Calculated properties

Task: estimate the transition-state theory on HSE06-D3(BJ)//r2SCAN+rVV10 result for the reaction [C2H3O2]* + MoOCl4 → Cl* + [C2H3O2]MoOCl3* at a full inhibitor layer of acetic acid (bound by AcOH + OH* → C2H3O2* + H2O; 5.4 per nm²), less one molecule per cell, on amorphous Al2O3 with 7.2×10¹⁴ OH/cm² (1.11 nm² surface unit cell, gas-phase pressure of 10 Pa) (remark: not checked against measurements; one patch of a glass that a learned potential made; the reference layer relaxed to a lower form; the slab has a lower form; with estimated vibrations).
Answer: log10 of the rate constant of the reaction from the adsorbed state in s⁻¹ (400 °C) -3.8

Q: What does scalar-relativistic ωB97M-V give for a two-atom system of uncharged Xe and Os in free space (head-on approach along the lowest potential curve found, at the stated c.m. energy) (remark: not checked against measurements; lacks spin-orbit coupling, which matters here)?
A: The distance of closest approach (at 1 eV) is 2.481 Å, the distance of closest approach (at 3 eV) is 2.122 Å, the distance of closest approach (at 10 eV) is 1.842 Å, the distance of closest approach (at 30 eV) is 1.575 Å and the distance of closest approach (at 100 eV) is 1.283 Å.

Task: estimate the DFT (PBEsol) result for a 2-atom Sn cluster on α-cristobalite SiO2(101) with 4.9 single silanols per nm² (lowest form found, unreacted with the surface) (remark: the same calculation in r2SCAN+rVV10 missed its lab check).
Answer: binding energy per atom against isolated adatoms (positive if bound) 0.90 eV and energy to detach one atom as an isolated adatom 1.80 eV

Task: estimate the r2SCAN meta-GGA result for diffusion of the Si vacancy in bulk fluorite NiSi2 (remark: not checked against measurements).
Answer: migration barrier 1.38 eV

Task: estimate the LAK on r2SCAN geometries result for 4H-SiC (P63mc) with Al on 1.56% of the Si sites (7.6×10²⁰ cm⁻³) (periodic array of neutral dopants, site beside 4 C (hexagonal), at the undoped r2SCAN lattice, site symmetry 3m, no spin-orbit coupling) (remark: not checked against measurements; another form is close in energy, and other methods may prefer it).
Answer: shift on doping of the lowest level into which the valence band edge splits -0.356 eV, spectral weight of the lowest level into which the valence band edge splits 8 %, shift on doping of the second-lowest level into which the valence band edge splits 0.070 eV and spectral weight of the second-lowest level into which the valence band edge splits 91 %

Task: estimate the PBE0-D3(BJ)//ωB97X-D3(BJ) result for gaseous GaI2 (name: gallium diiodide) (remark: not checked against measurements; probably a little low, as the bonds to iodine come out too short).
Answer: vertical electron affinity 2.37 eV and anion vertical detachment energy 3.36 eV

Q: What does r2SCAN-D4/SMD//B3LYP-D4 give for the aqueous reaction H4F2O3Si3 (SMILES F[Si]1(F)O[SiH2]O[SiH2]O1) + H3PO4 → SiF2(OP(O)(OH)2)(OSiH2OSiH2OH) (1 M in pure H2O, no dissociation, no explicit solvent waters) (remark: checked against only a few measurements)?
A: The Gibbs energy of reaction at 25 °C is 8.5 kJ/mol.

Task: estimate the PBE0-D3(BJ)//ωB97X-D3(BJ) result for the gas-phase dissociative electron attachment e⁻ + ReO2Cl3 → ReOCl3 + O⁻ (remark: not checked against measurements).
Answer: thermochemical threshold energy at 0 K 3.02 eV